Simulation summary

Within DFT (r2SCAN), the (010) surface of BaMgF4 (Cmc21) (21.9 Å film) is found to have a surface energy of 0.37 J/m2.
Within r²SCAN+SOC, the Hg_Cd defect in Cu2CdGeSSe3 (P1, triclinic) (1 in 5) (remark: doubtful: it includes the strain energy of another functional's geometry) is found to have a substitution energy of 0.94 eV.
CsRbLiSb (P2_1/m, monoclinic) was studied in rMGGAC, where its mean electron effective mass equals 0.72 m_e.
Within hybrid DFT (HSE06), a (100)-oriented surface of Au8Ga3Sn2 (C2/m, monoclinic) (13.4 Å film) (remark: doubtful) is found to have a density of states within about 0.2 eV of the Fermi level of 0.322 states/eV per atom.